Simulation summary

With SevenNet-0 (machine-learned potential), we obtain for BaCoO2 (No. 67) ((010) biaxial strain, ε∥ = +1.5%, ε⊥ = 0) an E(ε) − E(0) of 4.346 meV per atom and a mean biaxial stress (tension positive) of 2.859 GPa.

With PBEsol, we obtain for indium antimonide (No. 63) (sheared by +1.5% between the [010] and [100] axes) (remark: doubtful) an E(ε) − E(0) of 0.581 meV per atom.

Calculations on zinc-blende SiGe (-1.2% [001] uniaxial strain) with GFN1-xTB (tight binding) yield an E(ε) − E(0) of 0.810 meV per atom and a uniaxial stress (tension positive) of -0.907 GPa.

Calculations on Sr2GeO4 (Fddd) (+0.8% uniaxial strain along [100]) with rigid-ion Morse (force field) yield an E(ε) − E(0) of 0.295 meV per atom and a uniaxial stress (tension positive) of 0.715 GPa.

Calculations on Bi2Se (No. 164) (sheared by +2.25% between the [11-20] and [1-100] axes) with GFN1-xTB (tight binding) yield an E(ε) − E(0) of 2.044 meV per atom and a shearing stress (τ) of 1.014 GPa.

Calculations on Ta2PdS6 (No. 12) (+1.5% (001) biaxial strain) with r²SCAN+D3(BJ) yield an E(ε) − E(0) of 3.288 meV per atom and a mean biaxial stress (tension positive) of 1.852 GPa.

Calculations on Mo4SeTe7 (No. 156) ((0001) biaxial strain, ε∥ = -3.6%, ε⊥ = 0) with LDA yield an E(ε) − E(0) of 38.98 meV per atom and a mean biaxial stress (tension positive) of -7.879 GPa.

Calculations on cubic antiperovskite Ca3GeO (+2% (001) biaxial strain) with r2SCAN yield an E(ε) − E(0) of 7.390 meV per atom and a mean biaxial stress (tension positive) of 2.858 GPa.

With r2SCAN, we obtain for Ti3VCrN5 (R3m) (+1% biaxial strain in the (0001) plane) (remark: doubtful) an E(ε) − E(0) of 3.260 meV per atom and a mean biaxial stress (tension positive) of 5.473 GPa.

With r²SCAN+D3(BJ), we obtain for C4H8N2O4 (No. 12) (sheared by +1.2% between the [100] and [010] axes) an E(ε) − E(0) of 0.046 meV per atom and a shearing stress (τ) of 0.136 GPa.

Calculations on YGe2TaO8 (No. 119) (+4.5% [001] uniaxial strain) with PBEsol yield an E(ε) − E(0) of 25.24 meV per atom and a uniaxial stress (tension positive) of 14.71 GPa.

With r2SCAN, we obtain for In3Ga4SbAs6 (No. 8) (-2% (001) biaxial strain) an E(ε) − E(0) of 9.004 meV per atom and a mean biaxial stress (tension positive) of -2.781 GPa.